Simulation summary

We ran HSE06+BSE on SrLu2O4 (space group Fd-3m) and found that its refractive index at 589 nm with excitons is 1.955.
When Zr4Si2CN (space group No. 164) is calculated with LDA, the density of states within about 0.2 eV of the Fermi level is 0.359 states/eV per atom.
When Al2BiPTe4 (space group No. 10) is calculated with r²SCAN (remark: without LO-TO splitting), the highest zone-center phonon frequency is 283 cm⁻¹.
We ran PET-OMAD-S (machine-learned potential) on Li2SrBr4 (space group No. 12) and found that its volume is 29.8 Å³ per atom.
When KCoSe2 (space group R3m) is calculated with HISS+SOC, the volume is 21.1 Å³ per atom.
We ran rev-vdW-DF2 on CdI2-type hafnium(IV) sulfide and found that its volume is 22.1 Å³ per atom.
We ran r²SCAN on Ta3NbCo4Ge4 (space group No. 215) and found that its volume is 15.2 Å³ per atom.
We ran GGA-PBEsol on MgHfAgZn (space group No. 216) and found that its elastic constant C44 is 68.40 GPa, its Drude plasma energy (mean over directions) is 5.178 eV, its resistivity times mean free path, ρλ (mean over directions) is 12.45 10⁻¹⁶ Ω m², its Poisson's ratio (Hill average) is 0.311, its longitudinal speed of sound in a polycrystal is 4.246 km/s and its transverse speed of sound in a polycrystal is 2.224 km/s.
We ran optB88-vdW on SnPbTe2 (space group No. 123) and found that its energy of mixing from PbTe and SnTe in the Fm-3m structure is 2.973 meV/atom.
When NaLaIn2Br6 (space group No. 146) is calculated with GGA-PBEsol, the static dielectric constant is 12.0.
When Co2ZnSn (space group No. 225) is calculated with GGA-PBEsol, the net magnetic moment is 0.09 μB per atom.
When ZnGa2GeO6 (space group No. 164) is calculated with MACE-MPA-0+D3(BJ) (machine-learned potential), the shear modulus (Hill average) is 43.04 GPa, the Young's modulus (Hill average) is 109.8 GPa, the elastic constant C11 is 232.9 GPa, the elastic constant C12 is 116.7 GPa, the elastic constant C13 is 35.84 GPa and the elastic constant C33 is 67.64 GPa.
We ran r²SCAN on V3Al4 (space group No. 71) and found that its density is 4.319 g/cm³, its mean distance to the nearest neighbour is 2.540 Å, its lattice constant a is 2.655 Å, its lattice constant b is 4.259 Å, its lattice constant c is 17.73 Å and its mean distance from the Al site to its first shell of neighbours is 2.514 Å.
When MgLiVO4 (space group No. 63) (at a pressure of 5 GPa) is calculated with r²SCAN, the lowest optical phonon at the zone centre (negative if imaginary) is 113.3 cm⁻¹, the mean electronic relative permittivity is 3.466 and the long-wavelength refractive index (mean over directions) is 1.862.
When YGaAlN3 (space group No. 186) (keeping the ScGaAlN3 lattice) is calculated with r²SCANh, the computed band gap is 3.35 eV.
When Mg2Hg2Se3Te (space group No. 156) (-1% (0001) biaxial strain) is calculated with r²SCAN+D4, the volume is 29.0 Å³ per atom.